Calculated properties

Task: estimate the PET-MAD-S 1.6+D3(BJ) (machine-learned potential) result for SnGeTe3S (space group P1) (remark: doubtful: the cell and its end members may not have kept one structure).
Answer: energy of mixing from SnGeS4 and SnGeTe4 in the I-4 structure 9.380 meV/atom